Ba2LaRuO6 (space group R-3), neutral vacant oxygen site, simulation box of 30 atoms
functional: HSE06
remark: not the ground state
theoretical gap between filled and empty levels: 0.269 eV
net spin moment of the cell: 7 μB
largest spin moment on one atom: 1.853 μB

MnRhP (space group Pnma), (001) surface, 14.0 Å film
functional: PBEsol
net moment: 1.1 μB per atom

PbRuTeO6 (space group P312), (11-20) surface, 5.3 Å film
functional: r2SCAN
ionization potential: 6.0 eV

Mo2VSnS8 (space group P3m1), Bi substituting for Mo (site 1 of 2), 1 in 6
functional: PBEsol+DMFT
largest lasting moment of a d shell in the paramagnet: 0.624 μB
largest instantaneous moment of a d shell: 1.854 μB

tetragonal CaCo<sub>2</sub>As<sub>2</sub> (100) (space group #129), 4.0 Å thick
functional: LDA
density of states within about 0.2 eV of the Fermi level: 0.989 states/eV per atom
spin polarisation near the Fermi level: -28.53 %
largest spin moment on one atom: 0.900 μB

hexagonal MoAl<sub>5</sub> (space group #182), Zr substitutional on Mo (Zr<sub>Mo</sub>), site fraction 1/8
functional: LDA
remark: doubtful: it includes the strain energy of another functional's geometry
substitution energy: 0.3 eV

Zr<sub>2</sub>NbAg, thin film exposing the (110) face, ca. 7 Å thick, outermost silver exchanged for gold
functional: HSE12s
theoretical band gap: 0.0 eV

tetragonal ordered Sc<sub>0.5</sub>In<sub>0.5</sub>N (space group #115), neutral interstitial F atom (F<sub>i</sub>), 32-atom simulation cell, with respect to the elemental phases
functional: HSE06
remark: doubtful: it includes the strain energy of another functional's geometry
defect formation energy: -0.4 eV

IrRh2Co4 (space group Imm2)
functional: r2SCAN
theoretical band gap: 0.0 eV

A15 Nb<sub>3</sub>Te, B substitutional on Te (B<sub>Te</sub>), site fraction 1/8
functional: PBEsol
substitution energy: 1.6 eV

orthorhombic NiAu<sub>5</sub>Cu<sub>6</sub> (010) (space group #65), 11.7 Å thick
functional: r2SCAN
mean distance to the nearest neighbour: 2.588 Å
distance between the film's outermost nuclei: 9.908 Å
shortest distance between two atoms: 2.511 Å

triclinic SnHfSe<sub>3</sub> (space group #2)
functional: rVV10
lattice constant a: 3.899 Å
lattice constant b: 7.504 Å
lattice constant c: 9.512 Å

cubic Ca<sub>2</sub>HgSn (110) (space group #225), 8.0 Å thick
functional: r2SCAN
theoretical band gap: 0.0 eV

tetragonal Co<sub>2</sub>ZnGe (110) (space group #123), 10.0 Å thick
functional: PBEsol
work function: 4.9 eV

monoclinic Rb<sub>2</sub>TiBr<sub>4</sub>I<sub>2</sub> (space group #12)
functional: PBEsol
volume: 34 Å³ per atom

triclinic Co<sub>2</sub>CuPtNi<sub>3</sub> (space group #2)
functional: PBEsol
density: 11.62 g/cm³
mean distance to the nearest neighbour: 2.456 Å
lattice constant a: 4.361 Å
lattice constant b: 6.645 Å
lattice constant c: 6.649 Å
mean distance from Pt to its 12 nearest neighbours: 2.536 Å

Ga4SiO8 (space group C2/m)
functional: HSE06
energy of formation: -2.1 eV per atom

rhombohedral ordered YP<sub>0.8</sub>Sb<sub>0.2</sub> (11-20) (space group #166), 8.0 Å thick
functional: PBEsol
work function: 3.8 eV

tetragonal CaPt<sub>2</sub>AlSi (100) (space group #129), 4.1 Å thick
functional: optB88-vdW
remark: doubtful
work function: 3.5 eV

monoclinic Sn<sub>3</sub>GeSi<sub>2</sub> (space group #8), As substitutional on Sn (As<sub>Sn</sub>) (site 2 of 6), site fraction 1/18
functional: optB86b-vdW
theoretical gap between filled and empty levels: 0.000 eV

monoclinic TiAu<sub>9</sub> (space group #12), neutral Ti on the Au site (Ti<sub>Au</sub>) (site 2 of 5), 30-site supercell
functional: OFR2
density of states within about 0.4 eV of the Fermi level: 0.474 states/eV per atom

hexagonal Zr<sub>2</sub>Pt<sub>2</sub>GaAl (space group #187)
functional: r2SCAN+rVV10+SOC
density of states within about 0.4 eV of the Fermi level: 0.626 states/eV per atom

tetragonal Ca<sub>5</sub>Pd<sub>4</sub>Ag (110) (space group #123), 7.4 Å thick
functional: LDA
work function: 3.4 eV

AgCu (space group P4/nmm), (001) surface, 14.0 Å film
functional: HISS
work function: 4.2 eV